formula  system  functional  remark  f-projected spin magnetization within the atom's PAW sphere [electrons]
baddeleyite (O2Zr)  C substituting for O (C(O)), charge +2, spin 1, on the O site with 3 Zr at a mean 2.09 Å, about C1 symmetry, nucleus: Zr with 6 O at 2.03 to 2.19 Å and 1 C at 2.40 Å, 2.4 Å from the atom with the most spin  HSE  this charge is never the stable one; the ground state is unsure  0.002